r²SCAN+rVV10 predicts that Ni(001) on YF3(111) (β-YF3 structure) (remark: this method failed a lab check: a work of adhesion's change between two substrates) has a work of separation of 0.84 J/m², a work of adhesion (at most twice the metal's surface energy) of 0.84 J/m² and a contact angle of 135 degrees. r²SCAN+rVV10 gives cubic ZnS(110) with a rutile IrO₂(100) overlayer (remark: this method failed a lab check: work of separation) a work of separation of 1.12 J/m².